Simulation summary

r2SCAN predicts that orthorhombic Ge2 Ni3 Ru1 [Pmc21] has a Ni 3d contribution to N(EF) in states per eV per Ni atom of 0.40, a Ru 4d contribution to N(EF) in states per eV per Ru atom of 0.70, a Ge 4s contribution to N(EF) in states per eV per Ge atom of 0.024 and a Ge 4p contribution to N(EF) in states per eV per Ge atom of 0.14.

r2SCAN+rVV10 predicts that orthorhombic Cl4 H1 Rb5 [Immm] has an average Bader volume per Rb atom of 29.8 Å^3, an average Bader volume per H atom of 25.6 Å^3 and an average Bader volume per Cl atom of 39.4 Å^3.